First-principles data

Crystal & Symmetry & Theory & Mean distance from Ta to its 14 nearest neighbours [Å] \\
\hline
Al3 Mo3 Nb2 Ta1 Ti3 & Cmm2 & r2SCAN & 2.963 \\